B on the S site in monoclinic LaCu2Bi2S2O4 (C2/m) (1-in-8 replacement) was studied in DFT (LDA) (remark: doubtful: it includes the strain energy of another functional's geometry), where its substitutional energy equals 2.7 eV.